Computed values

Within r2SCAN+rVV10 with HSE06 band edges, Te on Zn's site in ZnTe (space group P63mc) (site 2b at 1/3 2/3 0.75) (remark: further charges may be stable) is found to have a zero-phonon line (ZPL) for hole capture at q = -2 of 1.36 eV, a Franck–Condon shift for hole capture at charge -2 of 0.36 eV, a mean phonon energy ħω for hole capture at q = -2 of 14 meV, a lower-bound Huang-Rhys factor for capture of a hole by the defect with charge -2 of 26.0, a classical hole capture barrier (q = -2) of 0.70 eV and a photoluminescence peak energy for radiative recombination of a valence-band hole with the defect in charge state -2 of 1.00 eV. Within r2SCAN+rVV10 with HSE06 band edges, Sn on the In site in tetragonal MgInAlTe4 (space group #82) is found to have a zero-phonon line (ZPL) for hole capture at q = 0 of 1.23 eV, a Franck–Condon shift for hole capture at charge 0 of 0.27 eV, a mean phonon energy ħω for hole capture at q = 0 of 20 meV, a lower-bound Huang-Rhys factor for capture of a hole by the defect with charge 0 of 14.0, a classical hole capture barrier (q = 0) of 0.83 eV and a photoluminescence peak energy for radiative recombination of a valence-band hole with the defect in charge state 0 of 0.96 eV. Within r2SCAN with HSE06 band edges, Cu on the Mg site in tetragonal K2MgH4 (space group #139) (remark: further charges may be stable) is found to have a zero-phonon line (ZPL) for hole capture at q = 0 of 2.42 eV and a Franck–Condon shift for hole capture at charge 0 of 1.65 eV. Ca on Y's site in monoclinic Y2O3 (space group C2/m) (site 4i at 0.19 0 0.14) was studied in r2SCAN with HSE06 band edges, where its zero-phonon line for electron capture in charge state 0 equals 4.77 eV, its Franck-Condon shift d_FC for capture of an electron by a center of charge 0 equals 0.92 eV, its mean phonon energy of the q → q − 1 electron-capture transition with q = 0 equals 55 meV, its lower bound to the Huang-Rhys S factor for electron capture at a centre in charge state 0 equals 16.9, its classical electron capture barrier for charge state 0 equals 4.01 eV and its E_em (radiative e⁻ capture, initial charge 0) equals 3.85 eV. A vacancy on the O sublattice in monoclinic BaMoO3(SeO3) (space group #14) (4e site (0.11, 0.61, 0.0)) was studied in r2SCAN with HSE06 band edges (remark: further charges may be stable; From another starting structure this defect rearranged the whole cell, so a lower form exists, its energies are upper limits, and its levels may be wrong), where its zero-phonon line (ZPL) for hole capture at q = 0 equals 2.45 eV, its Franck–Condon shift for hole capture at charge 0 equals 0.98 eV, its mean phonon energy ħω for hole capture at q = 0 equals 61 meV, its classical hole capture barrier (q = 0) equals 0.55 eV, its photoluminescence peak energy for radiative recombination of a valence-band hole with the defect in charge state 0 equals 1.47 eV and its FWHM at 300 K of the luminescence from hole capture by a centre of charge 0 equals 0.63 eV. F on the O site in rhombohedral K7BaY2B15O30 (space group #155) (site (0.04, 0.15, 0.63), multiplicity 18, Wyckoff letter f) was studied in r2SCAN with HSE06 band edges, where its zero-phonon line (ZPL) for hole capture at q = 0 equals 5.07 eV, its Franck–Condon shift for hole capture at charge 0 equals 2.40 eV, its mean phonon energy ħω for hole capture at q = 0 equals 93 meV, its lower-bound Huang-Rhys factor for capture of a hole by the defect with charge 0 equals 25.8, its classical hole capture barrier (q = 0) equals 0.74 eV and its photoluminescence peak energy for radiative recombination of a valence-band hole with the defect in charge state 0 equals 2.67 eV. Cu on the Hf site in orthorhombic HZO (HfZrO4) (space group #65) was studied in r2SCAN with HSE06 band edges, where its zero-phonon line for electron capture in charge state -1 equals 3.46 eV, its Franck-Condon shift d_FC for capture of an electron by a center of charge -1 equals 0.89 eV, its mean phonon energy of the q → q − 1 electron-capture transition with q = -1 equals 66 meV, its lower bound to the Huang-Rhys S factor for electron capture at a centre in charge state -1 equals 13.5, its classical electron capture barrier for charge state -1 equals 1.85 eV and its E_em (radiative e⁻ capture, initial charge -1) equals 2.57 eV. Within r2SCAN with HSE06 band edges, Co on the Zn site in monoclinic Zn2GeSiN4 (space group #4) (2a (0.08, 0, 0.37)) is found to have a zero-phonon line for electron capture in charge state +1 of 2.99 eV, a Franck-Condon shift d_FC for capture of an electron by a center of charge +1 of 0.41 eV, a mean phonon energy of the q → q − 1 electron-capture transition with q = +1 of 79 meV, a lower bound to the Huang-Rhys S factor for electron capture at a centre in charge state +1 of 5.2, a classical electron capture barrier for charge state +1 of 4.05 eV and an E_em (radiative e⁻ capture, initial charge +1) of 2.58 eV.